First-principles data

Al1 Co1 Sb1 (space group F-43m, cubic) was studied in phonons alone in r2SCAN, at 300 K, where its electronic mean free path ℓ at room temperature calculated with r²SCAN equals 11.7 nm.
Within phonons alone in r2SCAN, at 300 K, Al2 Ga1 Ru2 (space group I4/mmm, tetragonal) is found to have an electronic mean free path ℓ at room temperature calculated with r²SCAN of 18.2 nm.
Within phonons alone in r2SCAN, at 300 K, B1 Be1 Nb2 P1 (space group P-6m2, hexagonal) is found to have an electronic mean free path ℓ at room temperature calculated with r²SCAN of 13.1 nm.
Within phonons alone in r2SCAN, at 300 K, Al2 Hf1 (space group Cmmm, orthorhombic) is found to have an electronic mean free path ℓ at room temperature calculated with r²SCAN of 14.4 nm.
Ag2 La1 Si2 (space group I4/mmm, tetragonal) was studied in phonons alone in r2SCAN, at 300 K, where its electronic mean free path ℓ at room temperature calculated with r²SCAN equals 15.2 nm.
Within phonons alone in r2SCAN, at 300 K, Sc2BeZn (space group Fm-3m) is found to have an electronic mean free path ℓ at room temperature calculated with r²SCAN of 4.7 nm.
Ca2 Li1 Pt2 (space group Immm, orthorhombic) was studied in phonons alone in r2SCAN, at 300 K, where its electronic mean free path ℓ at room temperature calculated with r²SCAN equals 22.0 nm.
L12 ScAl3 (space group Pm-3m, cubic) was studied in phonons alone in r2SCAN, at 300 K, where its electronic mean free path ℓ at room temperature calculated with r²SCAN equals 22.5 nm.
Within phonons alone in r2SCAN, at 300 K, B2 C1 Pd2 Y1 (space group I4/mmm, tetragonal) is found to have an electronic mean free path ℓ at room temperature calculated with r²SCAN of 2.4 nm.
Within phonons alone in r2SCAN, at 300 K, Mo1 P4 V3 (space group P-6m2, hexagonal) is found to have an electronic mean free path ℓ at room temperature calculated with r²SCAN of 8.6 nm.
Be2 Ni3 Zn1 (space group P4/mmm, tetragonal) was studied in phonons alone in r2SCAN, at 300 K, where its electronic mean free path ℓ at room temperature calculated with r²SCAN equals 24.8 nm.
Al2 Ba2 I1 (space group P6_3/mmc, hexagonal) was studied in phonons alone in r2SCAN, at 300 K, where its electronic mean free path ℓ at room temperature calculated with r²SCAN equals 4.7 nm.
Within phonons alone in r2SCAN, at 300 K, H5 Li1 Pd1 Sr2 (space group Pmmm, orthorhombic) is found to have an electronic mean free path ℓ at room temperature calculated with r²SCAN of 5.3 nm.
Within phonons alone in r2SCAN, at 300 K, Ca1 Cu2 Si2 (space group I4/mmm, tetragonal) is found to have an electronic mean free path ℓ at room temperature calculated with r²SCAN of 14.9 nm.
Within phonons alone in r2SCAN, at 300 K, SrNiCuAs2 (space group I-4m2) is found to have an electronic mean free path ℓ at room temperature calculated with r²SCAN of 5.0 nm.
B2 C1 Hf4 Sn2 (space group R-3m, rhombohedral) was studied in phonons alone in r2SCAN, at 300 K, where its electronic mean free path ℓ at room temperature calculated with r²SCAN equals 10.8 nm.